Calculated properties

rev-vdW-DF2 run on SiH2Cl2 adsorbed on I-precovered (5.9 nm⁻²) Si-terminated Mo3Si(110), 1.35 nm² cell (remark: an adsorbed state may be short-lived) finished: Cl–Si bond distance in the adsorbate = 2.06 Å, Si–H bond distance in the adsorbate = 1.48 Å
rev-vdW-DF2 run on SiH2Cl2 adsorbed on silicon-terminated NiSi2(111) after deposition of 15.6 at./nm² of silicon, 1.15 nm² cell finished: Cl–Si bond distance in the adsorbate = 2.06 Å, longest Si–H bond in the adsorbed species = 1.49 Å